Computed values

Crystal & Space group & Case & Theory & Cell volume per atom [Å3/atom] \\
\hline
Pb3ZrTi2O9 & Pmm2 & - & DFT (PBEsol) & 13.3 \\
Cu$_3$Zn$_3$OS$_5$ & P3m1 & at 1 GPa & DFT-LDA & 15.8 \\